DFT results

BaMg2Sb2O8 (#148); PBEsol; orientationally averaged effective hole mass (harmonic average) 1.551 m₀; Hill-averaged shear modulus G_H 32.01 GPa; E_Hill 79.05 GPa; single-crystal elastic constant C11 146.4 GPa; single-crystal elastic constant C12 61.31 GPa
SnPtS3Se (#8); MACE-MPA-0+D3(BJ) (machine-learned potential); lowest ω_opt(Γ) (< 0 if imaginary) 88.66 1/cm
LaIrCu (#74); HSE06; DOS near E_F (about ±0.2 eV) 0.260 states/eV per atom
CsBaP (#129); r²SCAN0; calculated energy band gap 2.28 eV
Al3NP2 (#186); PET-OMAD-S (machine-learned potential); volume per atom 16.8 Å^3/atom
Bi4S4ICl3 (#156); rVV10; formation energy -0.76 eV atom⁻¹
Sr4Ir4TlCdSi2 (I4mm); PET-OMat-S (machine-learned potential); formation energy -0.43 eV atom⁻¹
Al5P3Se3 (#25); PBEsol; calculated lowest direct bandgap 0.841 eV
Cs2HfCl4Br2 (I4/mmm); r²SCAN+D3(BJ)-ATM (remark: without LO-TO splitting); highest optical phonon frequency at Γ 310 1/cm
Rh4Sb3AsSe4 (R3); r2SCAN; orientationally averaged effective hole mass (harmonic average) 0.351 m₀; frequency of the highest optical mode at Γ in the computed cell 253.2 1/cm; energy of mixing ΔE_mix (reference states: RhSbSe and RhAsSe, both in space group P213) 18.87 meV/atom
Zr5W (#12); HSE06; formation energy 0.13 eV atom⁻¹
Sr2Cu2MgO2Se2 (I4/mmm); r2SCAN; electron band mass 0.23 m₀